First-principles data

- Ag2MnGaSe4 (Ama2): PBEsol+DMFT highest long-lived on-site d-electron moment in the paramagnetic (PM) phase 4.393 μB, instantaneous d-shell moment (maximum over sites) 4.447 μB
- Pb3In2O6 (#139): PBEsol formation energy -1.18 eV atom⁻¹
- Lu3O4I (P4/mmm): LDA electron band mass 0.82 mₑ
- Mg2Zn4Se5Te (#8), -1% biaxial strain parallel to (100): PBEsol hole effective mass (harmonic mean over directions) 0.318 mₑ, energy difference ΔE with respect to the unstrained lattice 1.739 meV/atom, average of the two in-plane principal stresses (tension taken as positive) -1.058 GPa